FeCaSrH6 (space group F-43m) | PBEsol | mean electron effective mass 1.02 electron masses
InLiKAs (space group R3m) | LDA | mean electron effective mass 0.13 electron masses
ordered Na0.5Li0.5VSe1.5S0.5 (space group C2/m), -1.5% biaxial strain in the (001) plane | r2SCAN+D3(BJ) | mean electron effective mass 0.93 electron masses
Si2HCl5 (space group P21/c), at 0.5 GPa | HSEsol | mean electron effective mass 1.91 electron masses